PBEsol+U+V (U and V by linear response) gives Cs₃Co₂O₅ (Pm) (element: Co) a largest moment of an atom by PBEsol+U+V of 2.82 μB. PBEsol+U+V (U and V by linear response) predicts that RaBaFe₄O₈ (P312) (element: Fe) has a largest moment of an atom by PBEsol+U+V of 3.56 μB. PBEsol+U+V (U and V by linear response) gives Mn₂O₃ (C2/c) (element: Mn) a largest moment of an atom by PBEsol+U+V of 3.51 μB. PBEsol+U+V (U and V by linear response) predicts that Na2FeO3 (C2) (element: Fe) has a largest moment of an atom by PBEsol+U+V of 3.88 μB. PBEsol+U+V (U and V by linear response) predicts that NaCuNiF6 (Pc) (element: Ni) has a largest moment of an atom by PBEsol+U+V of 1.69 μB. PBEsol+U+V (U and V by linear response) gives MnFeO2(OH)2 (Fdd2) (element: Fe) a largest moment of an atom by PBEsol+U+V of 3.87 μB. PBEsol+U+V (U and V by linear response) predicts that Co₃CrI₈ (Cc) (element: Cr) has a largest moment of an atom by PBEsol+U+V of 3.77 μB. PBEsol+U+V (U and V by linear response) predicts that Ni₂P₂O₇ (P3̄1m) (element: Ni) has a largest moment of an atom by PBEsol+U+V of 1.73 μB. PBEsol+U+V (U and V by linear response) gives CuMnSeI (P4/nmm) (element: Mn) a largest moment of an atom by PBEsol+U+V of 4.30 μB. PBEsol+U+V (U and V by linear response) gives VTcI₆ (P4₂/m) (element: V) a largest moment of an atom by PBEsol+U+V of 2.63 μB. PBEsol+U+V (U and V by linear response) predicts that α-FeSO₄ (element: Fe) has a largest moment of an atom by PBEsol+U+V of 3.44 μB. PBEsol+U+V (U and V by linear response) predicts that CoB2O4 (I-4) has a largest moment of an atom by PBEsol+U+V of 2.56 μB.